Calculated properties

WC run on (11-20)-oriented SnSi2Ge3 surface (P3m1), 6.0 Å film, hydrogen-capped finished: ionization potential = 4.6 eV
PBE+D3(BJ) run on ordered Hf0.5Ti0.5S2 (P2/m), two-dimensional crystal, 2 layers finished: ionization potential = 6.0 eV
DFT-r2SCAN run on (0 1 0)-oriented ditantalum pentoxide surface (Pmmn), 6.6 Å film finished: ionization potential = 5.9 eV
HSE06@PBE run on 3R-molybdenum(IV) telluride, two-dimensional crystal, 1 layer finished: ionization potential = 5.0 eV [experiment: MoTe2 (P63/mmc): ionisation energy = 4.9 eV ((0001) face, photoemission)]
DFT (LDA) run on anhydrous lithium hydroxide (P4/nmm), two-dimensional crystal, 2 layers finished: ionization potential = 5.1 eV
DFT-PBE run on AlBN2 (Cm), (010) surface, 4.0 Å film finished: ionization potential = 4.7 eV
DFT-PBE run on (1 0 0)-oriented Ga3PAs2 surface (Imm2), 6.0 Å film finished: ionization potential = 5.1 eV
DFT-PBE run on Si2CGe (P3m1), (11-20) surface, 3.5 Å film finished: ionization potential = 4.5 eV
DFT-PBEsol run on (11-20)-oriented ordered ZnS0.5Se0.5 surface (R3m), 5.8 Å film finished: ionization potential = 5.8 eV
DFT-PBE run on wurtzite SiGe (P63mc), (10-10) surface, 10.1 Å film, hydrogen-capped finished: ionization potential = 4.4 eV
DFT-PBE run on (1 0 0)-oriented cubic germanium(II) telluride surface (Fm-3m), 18.0 Å film (remark: doubtful: the cells may differ in a second way, such as a distortion that only some of them made, so their differences needn't come from the stated change) finished: ionization potential = 4.5 eV
DFT (LDA) run on GeBiSbTe4 (P21/m), two-dimensional crystal, 1 layer finished: ionization potential = 5.3 eV